First-principles data

zircon-type hafnium orthosilicate, H-Si pair (H_i–Si_Hf), charge -1, atom: O with 2 Si at 1.66 to 1.67 Å and 1 Hf at 2.30 Å, 1.7 Å from the defect by PBEsol ΔSCF on r2SCAN geometries (remark: such values missed their lab check) -> change in oxygen 1s binding energy from its perfect-crystal value 1.15 eV
B1 magnesia, F-Al pair (F_O–Al_Mg), charge 0, atom: O with 1 Al at 1.92 Å and 5 Mg at 2.14 to 2.24 Å, 1.9 Å from the defect by HSE06 ΔSCF on r2SCAN geometries (remark: such values missed their lab check) -> change in oxygen 1s binding energy from its perfect-crystal value 0.44 eV
hydroxylated hexagonal La2O3(0001) (10.0 OH/nm²), O atom (in C7H12NOZr; bonded to H and Zr; accepting 2 H bonds from O) of the adsorbed product of the step O-Zr(C5H5)(NMe2)2* + H2O → O-Zr(C5H5)(NMe2)(OH)* + HNMe2 (earlier: ZrCp(NMe2)3 binds at O-H and loses NMe2 as HNMe2), 0.83 nm⁻² coverage by HSE06 ΔSCF on r2SCAN+rVV10 geometries (remark: its lab check passed, but had no case like this; one of several forms of this termination; the surface is metastable, as it has a lower form; the substrate's O line converged slowly; the product may have lower forms; a little less sure, as it converged slowly) -> O 1s core-level shift with respect to the substrate line 2.49 eV
amorphous Ga-Zn-O with Ga:Zn = 1:2, O atom (neighbours Ga at 1.83 Å (which has 4 O), Ga at 1.99 Å (5 O), Zn at 2.05 Å (4 O), Zn at 2.43 Å (5 O)), sample 6, generated by quenching, no defect introduced by r2SCAN ΔSCF (remark: not checked against measurements; a learned potential made the glass) -> core-electron binding energy shift ΔCEBE of O 1s from the O mean in the defect-free film -0.18 eV
amorphous Ga-Zn-O with Ga:Zn = 1:1, O atom (neighbours Ga at 1.81 Å (which has 4 O), Zn at 1.87 Å (4 O), Zn at 2.07 Å (5 O); 2.63 Å from the defect) at an O vacancy (charge +2; the missing O was bonded to 2 Ga and 2 Zn; nearest metals Ga at 2.2 Å, Zn at 2.4 Å, Zn at 2.5 Å, Ga at 2.6 Å and Ga at 3.2 Å) by r2SCAN ΔSCF (remark: not checked against measurements; a learned potential made the glass; without the cell's charged background, about 0.2 eV higher per unit of positive charge) -> core-electron binding energy shift ΔCEBE of O 1s from the O mean in the defect-free film -0.27 eV
amorphous HfO2 on amorphous InGaZnO4, O atom (bonded to 1 H at 0.98 Å and 2 Ga at 1.86 to 1.90 Å; bonded to the added H; 4.2 Å into the amorphous InGaZnO4 from the interface) at a Ga vacancy with added 2 H (charge +2; spin moment 1 μB; 2.3 Å into the amorphous InGaZnO4 from the interface) in a stack by r2SCAN ΔSCF on HSE06 geometries (remark: atoms' shifts narrowly missed their lab check; one small model of the interface; the mean of any spin-split line; includes a wider rearrangement of the stack; atoms move off their sites) -> XPS binding-energy shift of O 1s from the same atom's defect-free value 1.62 eV
clean (111) surface of Cu2O, O atom (bonded to C, and to Cu of the surface; accepting an H bond from O) of intact adsorbed acetylacetone (enol), 0.81 nm⁻² coverage by HSE06 ΔSCF on r2SCAN+rVV10 geometries (remark: not checked against measurements; another termination may be more stable; the surface is metastable, as it has a lower form; includes a rearrangement of the slab; less sure, as electrons probably drifted into a level that the hole pulls down) -> shift in oxygen 1s binding energy from that of oxygen bonded to carbon in acetylacetone vapor 0.31 eV
HfO2-on-SiO2 dielectric stack on the (001) surface of silicon, O atom (bonded to 1 Si at 1.56 Å and 1 Hf at 2.01 Å with an angle of 126°; 5.9 Å from the defect's centre; 0.1 Å into the amorphous HfO2 from the SiO2/HfO2 interface nearest the channel's upper face) at an O vacancy (charge 0; 0.9 Å into the amorphous SiO2 from the SiO2/HfO2 interface nearest the channel's upper face) in a stack by r2SCAN ΔSCF on HSE06 geometries (remark: atoms' shifts narrowly missed their lab check; one small model of the interface; includes a wider rearrangement of the stack; its carriers may lie in a trap of the stack's own; atoms move off their sites; a lower structure may be missing; includes this model's interface dipole) -> ΔEB(O 1s) relative to the average inside the defect-free amorphous SiO2 on the upper channel surface -1.57 eV
orthorhombic Hf0.5Zr0.5O2(100)/amorphous SiO2 stack, O atom (bonded to 1 Si at 1.64 Å, 1 Hf at 2.16 Å and 1 Zr at 2.21 Å; 3.0 Å from the defect's centre; 0.1 Å into the orthorhombic Hf0.5Zr0.5O2 from the interface) at an O vacancy with added H (charge +1; 0.8 Å into the orthorhombic Hf0.5Zr0.5O2 from the interface) in a stack by HSE06 ΔSCF (remark: atoms' shifts narrowly missed their lab check; one small model of the interface; the alloy is an ordered stand-in) -> XPS binding-energy shift of O 1s from the same atom's defect-free value 0.36 eV
amorphous In-Ga-O with In:Ga = 1:5, O atom (neighbours Ga at 1.93 Å (which has 5 O), In at 2.02 Å (4 O), In at 2.11 Å (5 O); 3.42 Å from the defect) at interstitial H (charge -1; as H on metal; nearest metals In at 1.8 Å, In at 2.0 Å, Ga at 2.8 Å, Ga at 2.8 Å and In at 3.2 Å) by r2SCAN ΔSCF (remark: not checked against measurements; a learned potential made the glass; usually not the lowest form at this charge; includes a lasting rearrangement of the glass; without the cell's charged background, about 0.2 eV higher per unit of positive charge) -> core-electron binding energy shift ΔCEBE of O 1s from the O mean in the defect-free film -0.59 eV
amorphous In-Zn oxide (In:Zn = 1:3), O atom (neighbours Zn at 1.92 Å (which has 4 O), Zn at 1.98 Å (4 O), Zn at 2.04 Å (4 O), Zn at 2.14 Å (4 O); 2.38 Å from the defect) at an O vacancy holding two H (charge 0; as two H on metals; the missing O was bonded to 4 Zn; nearest metals Zn at 1.7 Å, Zn at 2.0 Å, Zn at 2.5 Å, Zn at 3.1 Å and Zn at 3.4 Å) by r2SCAN ΔSCF (remark: not checked against measurements; a learned potential made the glass; includes a lasting rearrangement of the glass) -> core-electron binding energy shift ΔCEBE of O 1s from the O mean in the defect-free film -0.30 eV
Al2O3 layer on the (0001) surface of Al0.25Ga0.75N, O atom (bonded to 3 Al at 1.78 to 2.05 Å; 2.3 Å from the defect's centre; 3.4 Å into the amorphous Al2O3 from the interface at the Ga face (0001) of Al0.25Ga0.75N) at an O vacancy (charge 0; 2.7 Å into the amorphous Al2O3 from the interface at the Ga face (0001) of Al0.25Ga0.75N) in a stack by r2SCAN ΔSCF on HSE06 geometries (remark: atoms' shifts narrowly missed their lab check; one small model of the interface; the glass has partly ordered; atoms move off their sites) -> O 1s XPS peak shift toward higher binding energy from the average position inside the amorphous Al2O3 before the defect is introduced -0.50 eV
amorphous Al2O3 capped with amorphous HfO2, O atom (bonded to 1 Al at 1.95 Å and 3 Hf at 2.15 to 2.25 Å; 4.5 Å from the defect's centre; 1.2 Å into the amorphous HfO2 from the interface) at interstitial H (charge -1; 3.5 Å into the amorphous HfO2 from the interface) in a stack by r2SCAN ΔSCF on HSE06 geometries (remark: atoms' shifts narrowly missed their lab check; one small model of the interface; includes a wider rearrangement of the stack) -> O 1s XPS peak shift toward higher binding energy from the average position inside the amorphous HfO2 before the defect is introduced 0.37 eV
pristine copper (111) substrate, O atom (bonded to H and C, and to Cu of the surface) of intact adsorbed tBuOH, 1.14 nm⁻² coverage by PBEsol ΔSCF on r2SCAN+rVV10 geometries (remark: not checked against measurements) -> core-level O 1s binding-energy shift (relative to O bonded to H and C in gaseous tBuOH, after adding the adsorbate-free surface's work function) -0.76 eV
amorphous In-Ga-Zn oxide (In:Ga:Zn = 2:1:2), O atom (of those within 4 Å) whose 1s level changes most at an O vacancy (charge 0) by HSE06 ΔSCF on r2SCAN geometries (remark: not checked against measurements; a learned potential made the glass; some sites may ionize in a larger cell; some sites include a lasting rearrangement of the glass) -> ΔBE(O 1s) vs. the defect-free film's O mean, avg. of the 3 sites bonded to 1 In + 2 Ga 0.05 eV
(101) surface of α-cristobalite SiO2 with a single-silanol density of 4.9 nm⁻², O atom (in C4H10InO3; bonded to O and C) of the adsorbed product of the step O-InEt2* + O3 → O-InEt(OOOEt)* (earlier: InEt3 binds at O-H and loses Et as C2H6), 0.61 nm⁻² coverage by r2SCAN ΔSCF on r2SCAN+rVV10 geometries (remark: not checked against measurements; the product may have lower forms) -> O 1s binding energy shift relative to O bonded to O in gas-phase O3 -2.41 eV, initial-state part of the O 1s XPS chemical shift relative to oxygen bonded to one neighboring oxygen in O3 vapor -0.50 eV, final-state contribution ΔE_final to the O 1s BE shift from O bonded to a neighboring O in gaseous O3 -1.91 eV
amorphous Al2O3 film on a β-Ga2O3(-201) substrate, O atom (bonded to 4 Ga at 1.85 to 2.17 Å; 5.0 Å from the defect's centre; 3.4 Å into the β-Ga2O3 from the interface) at an O vacancy (charge 0; 3.1 Å into the β-Ga2O3 from the interface) in a stack by PBEsol ΔSCF on HSE06 geometries (remark: atoms' shifts narrowly missed their lab check; one small model of the interface; the glass has partly ordered) -> core-level O 1s binding-energy shift relative to the mean line inside the β-Ga2O3 without the defect 0.07 eV, initial-state part of the O 1s shift (relative to the mean line inside the β-Ga2O3 without the defect) -0.01 eV, final-state (screening) part of the O 1s shift (relative to the mean line inside the β-Ga2O3 without the defect) 0.08 eV
4H-SiC with SiO2 films on its polar faces, O atom (bonded to 3 Si at 1.74 to 1.81 Å; 4.7 Å from the defect's centre; 5.6 Å into the amorphous SiO2 from the interface at the C face (000-1) of 4H-SiC) at an O vacancy (charge +2; 2.5 Å into the amorphous SiO2 from the interface at the C face (000-1) of 4H-SiC) in a stack by r2SCAN ΔSCF on HSE06 geometries (remark: atoms' shifts narrowly missed their lab check; one small model of the interface; atoms move off their sites; not converged with the cell's size) -> O 1s XPS peak shift toward higher binding energy from the average position inside the amorphous SiO2 before the defect is introduced 2.94 eV
a-In–Ga–Zn–O with cation ratio In:Ga:Zn = 1:3:6, O atom (neighbours Ga at 1.82 Å (which has 4 O), Ga at 1.83 Å (3 O), Zn at 2.08 Å (4 O); 2.69 Å from the defect) at an O vacancy holding one H (charge +1; as H on metal; the missing O was bonded to 2 Ga and 1 Zn; nearest metals Ga at 1.8 Å, Ga at 1.8 Å, Zn at 2.6 Å, Zn at 3.2 Å and Ga at 3.4 Å) by LAK ΔSCF on r2SCAN geometries (remark: not checked against measurements; a learned potential made the glass; without the cell's charged background, about 0.2 eV higher per unit of positive charge) -> core-electron binding energy shift ΔCEBE of O 1s from the O mean in the defect-free film 0.96 eV
fluorinated (101) surface of anatase TiO2 carrying 5.2 terminal (singly bonded) and 5.2 bridging F per nm², O atom (bonded to H and C; donating an H bond to F) of intact adsorbed acetic acid, 0.86 nm⁻² coverage by r2SCAN ΔSCF on r2SCAN+rVV10 geometries (remark: not checked against measurements) -> O 1s binding energy shift relative to O bonded to H and C in gas-phase AcOH 0.48 eV, initial-state term of the O 1s core-level binding-energy shift relative to O with H and C neighbours in gaseous AcOH 2.03 eV, ΔE_final O 1s vs. O bonded to H and C in AcOH vapour -1.55 eV
amorphous In-Ga-O with In:Ga = 1:1, random atom, defects: none by HSE06 ΔSCF on r2SCAN geometries (remark: not checked against measurements; a learned potential made the glass) -> O 1s XPS binding-energy shift from the element's average in the defect-free film (mean over the 7 sites 3-fold coordinated by In) -0.57 eV, ΔBE(O 1s) vs. the defect-free film's O mean, avg. of the 6 sites bonded to 3 In + 1 Ga 0.15 eV, O 1s XPS binding-energy shift from the element's average in the defect-free film (mean over the 3 sites 4-fold coordinated by In) -0.02 eV, ΔBE(O 1s) vs. the defect-free film's O mean, avg. of the 17 sites bonded to 1 In + 2 Ga 0.15 eV
Ir(111)-(2×2)-O (θ = 1/4, fcc sites), O atom (bonded to C; O-C 1.14 Å; one of 4 alike) of intact adsorbed dicobalt hexacarbonyl tert-butylacetylene, 0.98 nm⁻² coverage by RPBE ΔSCF on r2SCAN+rVV10 geometries (remark: not checked against measurements; at best metastable, as a reacted form is lower; a charge-transfer final state, so the main line may lie higher) -> ΔEB(O 1s) + Φ(adsorbate-free surface), relative to gaseous Co2(CO)6(HC≡CtBu), O bonded to C -1.03 eV
amorphous InGaZn4O7 capped with amorphous Al2O3, O atom (bonded to 3 Al at 1.77 to 1.79 Å; 1.7 Å from the defect's centre; 3.7 Å into the amorphous Al2O3 from the interface) at an O vacancy with added H (charge +3; 3.7 Å into the amorphous Al2O3 from the interface) in a stack by PBEsol ΔSCF on HSE06 geometries (remark: atoms' shifts narrowly missed their lab check; one small model of the interface; includes a wider rearrangement of the stack; atoms move off their sites; the passivant doesn't stay bonded at the defect; a lower structure may be missing) -> O 1s XPS peak shift toward higher binding energy from the average position inside the amorphous Al2O3 before the defect is introduced 1.53 eV, initial-state contribution to the O 1s core-level shift relative to the mean line position inside defect-free amorphous Al2O3 1.34 eV, final-state contribution to the O 1s core-level shift relative to the mean line inside defect-free amorphous Al2O3 0.19 eV
amorphous Ga-Zn-O with Ga:Zn = 5:1, O atom (of a hydroxyl; neighbours Ga at 1.91 Å (which has 4 O), Ga at 1.94 Å (5 O); H at 0.970 Å; 0.97 Å from the defect) at interstitial H (charge +1; as a hydroxyl; nearest metals Ga at 2.4 Å, Ga at 2.5 Å, Ga at 2.9 Å, Ga at 3.0 Å and Ga at 3.0 Å) by LAK ΔSCF on r2SCAN geometries (remark: a learned potential made the glass; without the cell's charged background, about 0.2 eV higher per unit of positive charge) -> core-electron binding energy shift ΔCEBE of O 1s from the O mean in the defect-free film 1.83 eV
Al2O3 on (0001)-oriented SiC (4H polytype), O atom (bonded to 4 Al at 1.85 to 2.27 Å; 2.4 Å from the defect's centre; 2.2 Å into the amorphous Al2O3 from the interface at the C face (000-1) of 4H-SiC) at an O vacancy (charge +2; 2.1 Å into the amorphous Al2O3 from the interface at the C face (000-1) of 4H-SiC) in a stack by r2SCAN ΔSCF on HSE06 geometries (remark: atoms' shifts narrowly missed their lab check; one small model of the interface; includes a wider rearrangement of the stack) -> O 1s XPS peak shift toward higher binding energy from the average position inside the amorphous Al2O3 before the defect is introduced 1.02 eV
GeO2/Ge(001) stack, O atom (bonded to 2 Ge at 1.74 to 1.78 Å with an angle of 140°; 3.7 Å from the defect's centre; 1.8 Å into the amorphous GeO2 from the interface) at a Ge dangling bond (backed by three Ge) (charge 0; spin moment 1 μB; 0.8 Å into the Ge from the interface) in a stack by HSE06 ΔSCF (remark: atoms' shifts narrowly missed their lab check; one small model of the interface; the mean of any spin-split line) -> O 1s XPS peak shift toward higher binding energy from the average position inside the amorphous GeO2 before the defect is introduced -0.67 eV
amorphous SiO2 capped with amorphous Al2O3, O atom (bonded to 2 Si at 1.62 Å with an angle of 125°; 2.6 Å from the defect's centre; 1.3 Å into the amorphous SiO2 from the interface) at interstitial H (charge -1; 3.8 Å into the amorphous SiO2 from the interface) in a stack by r2SCAN ΔSCF on HSE06 geometries (remark: atoms' shifts narrowly missed their lab check; one small model of the interface; atoms move off their sites) -> XPS binding-energy shift of O 1s from the same atom's defect-free value -1.04 eV
amorphous HfO2 on single-layer MoS2, O atom (bonded to 3 Hf at 2.03 to 2.19 Å; 4.4 Å from the defect's centre; 6.6 Å into the amorphous HfO2 from the interface) at an O vacancy (charge +2; 5.1 Å into the amorphous HfO2 from the interface) in a stack by r2SCAN ΔSCF on HSE06+D3(BJ) geometries (remark: atoms' shifts narrowly missed their lab check; one small model of the interface; includes a wider rearrangement of the stack) -> O 1s XPS peak shift toward higher binding energy from the average position inside the amorphous HfO2 before the defect is introduced 0.41 eV
HfO2/SiO2 on Si0.75Ge0.25(001) pseudomorphically strained to Si, O atom (bonded to 1 B at 1.33 Å and 1 Si at 1.66 Å with an angle of 136°; bonded to the added B; 0.2 Å into the Si0.75Ge0.25 from the Si0.75Ge0.25/SiO2 interface at the channel's lower face) at a Si dangling bond (backed by two Ge and one O) with B in place of the Si (charge 0; 0.9 Å into the Si0.75Ge0.25 from the Si0.75Ge0.25/SiO2 interface at the channel's lower face) in a stack by r2SCAN ΔSCF on HSE06 geometries (remark: atoms' shifts narrowly missed their lab check; one small model of the interface; the alloy is an ordered stand-in; includes this model's interface dipole) -> ΔEB(O 1s) relative to the average inside the defect-free amorphous SiO2 on the upper channel surface -0.65 eV
a-In–Ga–Zn–O with cation ratio In:Ga:Zn = 2:1:3, O atom (neighbours Zn at 1.95 Å (which has 4 O), Zn at 1.99 Å (4 O), Zn at 2.05 Å (4 O), Ga at 2.14 Å (4 O); 2.55 Å from the defect) at an O vacancy holding one H (charge +1; as H on metal; the missing O was bonded to 2 In, 1 Ga and 1 Zn; nearest metals Ga at 1.7 Å, In at 2.2 Å, In at 2.5 Å, Zn at 2.5 Å and Ga at 3.2 Å) by r2SCAN ΔSCF (remark: not checked against measurements; a learned potential made the glass; without the cell's charged background, about 0.2 eV higher per unit of positive charge) -> core-electron binding energy shift ΔCEBE of O 1s from the O mean in the defect-free film 0.09 eV
HfO2/Si(001) stack, O atom (bonded to 2 Hf at 1.85 to 2.07 Å with an angle of 126°; 4.2 Å from the defect's centre; 2.5 Å into the amorphous HfO2 from the interface) at an O vacancy (charge +2; 3.2 Å into the amorphous HfO2 from the interface) in a stack by HSE06 ΔSCF (remark: atoms' shifts narrowly missed their lab check; one small model of the interface; not converged with the cell's size) -> O 1s XPS peak shift toward higher binding energy from the average position inside the amorphous HfO2 before the defect is introduced 0.71 eV
amorphous In-Ga-Zn oxide (In:Ga:Zn = 4:1:1), O atom (neighbours In at 2.14 Å (which has 5 O), In at 2.20 Å (6 O), In at 2.26 Å (6 O), In at 2.27 Å (5 O); 3.6 Å from the defect) at an O vacancy (charge +2; the missing O was bonded to 3 In; nearest metals In at 2.3 Å, In at 2.4 Å, In at 2.8 Å, In at 3.6 Å and In at 3.6 Å) by HSE06 ΔSCF on r2SCAN geometries (remark: not checked against measurements; a learned potential made the glass; includes a lasting rearrangement of the glass; without the cell's charged background, about 0.2 eV higher per unit of positive charge) -> core-electron binding energy shift ΔCEBE of O 1s from the O mean in the defect-free film 0.23 eV